DFT results

rVV10 gives antimony at the tellurium position in ZrNbSe<sub>2</sub>Te<sub>2</sub> (P2/m, monoclinic) (1 in every 8 substituted) an electronic density of states near the Fermi level (within about 0.4 eV) of 0.576 states/eV per atom.

PET-OMat-S (machine-learned potential) predicts that CrGeO<sub>4</sub> (I4<sub>1</sub>md, tetragonal) has a bulk elastic modulus of 205 GPa.